{"compound": "Pt2Si", "space_group": "P63/mmc", "system": "at p = 8 GPa", "method": "DFT-PBEsol", "density of states within about 0.2 eV of the Fermi level [states/eV per atom]": 0.445}
{"compound": "Ag5CuSn2", "space_group": "Pm", "system": "-3.6% uniaxial strain along [001]", "method": "DFT (r2SCAN)", "density of states within about 0.2 eV of the Fermi level [states/eV per atom]": 0.257, "energy relative to the unstrained cell [meV/atom]": 6.790, "uniaxial stress, positive in tension [GPa]": -3.621}
{"compound": "Ni5IrFe2", "space_group": "I4/mmm", "system": "at p = 4 GPa", "method": "PBE+rVV10L", "density of states within about 0.2 eV of the Fermi level [states/eV per atom]": 0.880, "spin polarisation near the Fermi level [%]": -35.25, "largest spin moment on one atom [μB]": 2.865}
{"compound": "Hf2Zr2NbN5", "space_group": "I4/mmm", "system": "at 5 GPa", "method": "rSCAN", "density of states within about 0.2 eV of the Fermi level [states/eV per atom]": 0.293}
{"compound": "B2 RhTi", "method": "AM05", "density of states within about 0.2 eV of the Fermi level [states/eV per atom]": 1.355, "mean Fermi velocity [10⁵ m/s]": 3.564}
{"compound": "ordered Ga0.25Al0.75S", "space_group": "I-42m", "system": "at p = 5 GPa", "method": "DFT-PBEsol", "density of states within about 0.2 eV of the Fermi level [states/eV per atom]": 0.088}
{"compound": "TiWC", "space_group": "P3m1", "method": "rVV10", "density of states within about 0.2 eV of the Fermi level [states/eV per atom]": 0.313, "mean Fermi velocity [10⁵ m/s]": 2.232}
{"compound": "Re2GaCsO6", "space_group": "P4/mmm", "system": "-3% (001) biaxial strain", "method": "DFT-PBE", "density of states within about 0.2 eV of the Fermi level [states/eV per atom]": 0.529, "spin polarisation near the Fermi level [%]": -34.78, "largest spin moment on one atom [μB]": 0.241}
{"compound": "MoVSi", "space_group": "P-62m", "system": "at p = 3 GPa", "method": "DFT-PBEsol", "density of states within about 0.2 eV of the Fermi level [states/eV per atom]": 0.509}
{"compound": "WGeO4", "space_group": "Cmmm", "method": "MS2", "density of states within about 0.2 eV of the Fermi level [states/eV per atom]": 0.282}
{"compound": "L12 Al3Sc", "system": "biaxially strained by +1.5% in the (001) plane, cell otherwise fixed", "method": "DFT (LDA)", "density of states within about 0.2 eV of the Fermi level [states/eV per atom]": 0.352, "mean Fermi velocity [10⁵ m/s]": 6.754}
{"compound": "CuInSi", "space_group": "I4mm", "method": "DFT (LDA)", "density of states within about 0.2 eV of the Fermi level [states/eV per atom]": 0.414}
{"compound": "NbTiSr2O6", "space_group": "P4/mmm", "method": "DFT-PBEsol", "density of states within about 0.2 eV of the Fermi level [states/eV per atom]": 0.196}
{"compound": "Pd2Si3", "space_group": "P-3m1", "method": "LDA (VWN)", "density of states within about 0.2 eV of the Fermi level [states/eV per atom]": 0.479}
{"compound": "GaW3C", "space_group": "Pm-3m", "method": "PW91", "density of states within about 0.2 eV of the Fermi level [states/eV per atom]": 0.536}
{"compound": "B19 IrMo", "space_group": "Pmma", "method": "DFT (r2SCAN)", "density of states within about 0.2 eV of the Fermi level [states/eV per atom]": 0.661, "mean Fermi velocity [10⁵ m/s]": 5.884}
{"compound": "RuCoB2", "space_group": "P21/m", "system": "on the lattice of FeCoB2", "method": "revTPSS", "density of states within about 0.2 eV of the Fermi level [states/eV per atom]": 0.709}
{"compound": "CoRuSi4", "space_group": "R-3m", "method": "DFT-PBE", "density of states within about 0.2 eV of the Fermi level [states/eV per atom]": 0.345}
{"compound": "beta-H2CoO2", "system": "-0.5% (0001) biaxial strain", "method": "rev-vdW-DF2", "remark": "doubtful: the average over energy may be far from the value at the Fermi level itself, and can even change the other way", "density of states within about 0.2 eV of the Fermi level [states/eV per atom]": 0.892}
{"compound": "Cd3BN3", "space_group": "P4/mmm", "system": "+2% [100] uniaxial strain", "method": "DFT (r2SCAN)", "density of states within about 0.2 eV of the Fermi level [states/eV per atom]": 0.079, "energy relative to the unstrained cell [meV/atom]": 2.605, "uniaxial stress, positive in tension [GPa]": 3.087}
{"compound": "PtSi", "space_group": "P4/nmm", "method": "MS2", "density of states within about 0.2 eV of the Fermi level [states/eV per atom]": 0.122}
{"compound": "TaGe", "space_group": "F-43m", "method": "DFT (r2SCAN)", "density of states within about 0.2 eV of the Fermi level [states/eV per atom]": 0.700, "mean Fermi velocity [10⁵ m/s]": 4.253}
{"compound": "AlRe3", "space_group": "R-3m", "method": "DFT-PBE", "density of states within about 0.2 eV of the Fermi level [states/eV per atom]": 0.724, "mean Fermi velocity [10⁵ m/s]": 4.742}
{"compound": "ordered Zr0.25Hf0.75Si", "space_group": "Pmm2", "method": "DFT-PBE", "density of states within about 0.2 eV of the Fermi level [states/eV per atom]": 0.418}